DFT results

With r²SCAN, we obtain for tetragonal LaMg2GaSn [I4mm, tetragonal] a shear elastic modulus of 29.3 GPa, a Young's modulus of elasticity of 75.0 GPa, a lateral contraction ratio ν of 0.28, a mass density of 5.05 g/cm^3, a hydrostatic bulk modulus of 56.1 GPa and a Ranganathan–Ostoja-Starzewski anisotropy index of 0.11. With r2SCAN+rVV10, we obtain for monoclinic Gd(NO3)3 [P21/c, monoclinic] a shear elastic modulus of 13.8 GPa, a Young's modulus of elasticity of 35.3 GPa, a lateral contraction ratio ν of 0.28, a mass density of 3.50 g/cm^3, a hydrostatic bulk modulus of 24.5 GPa and a Ranganathan–Ostoja-Starzewski anisotropy index of 1.8. Calculations on orthorhombic GdReB4 [Pbam, orthorhombic] with r²SCAN yield a shear elastic modulus of 203 GPa, a Young's modulus of elasticity of 472 GPa, a lateral contraction ratio ν of 0.16, a mass density of 10.2 g/cm^3, a hydrostatic bulk modulus of 234 GPa and a Ranganathan–Ostoja-Starzewski anisotropy index of 0.02. Calculations on tetragonal NbAu4Zn3 [P4/mmm, tetragonal] with r²SCAN yield a shear elastic modulus of 35.9 GPa, a Young's modulus of elasticity of 99.6 GPa, a lateral contraction ratio ν of 0.39, a mass density of 13.9 g/cm^3, a hydrostatic bulk modulus of 148 GPa and a Ranganathan–Ostoja-Starzewski anisotropy index of 1.9.